{"formula": "As2Se3 (amorphous)", "case": "reaction As-Se + HCl → As-Cl + H-Se of one molecule with one As-Se bond, for one 2.42 Å As–Se bond chosen for its low-energy transition state, attacked As coordinated by 3 Se, leaving Se by 2 As, As–Se–As angle 105°", "xc": "PBE0-D3(BJ) on r2SCAN+rVV10 geometries", "remark": "a learned potential made the glass", "calculated gamma-point energy gap of the simulation cell before exposure to the molecule [eV]": 2.40, "calculated Γ–Γ gap of the periodic cell at the reactant-complex geometry [eV]": 2.38}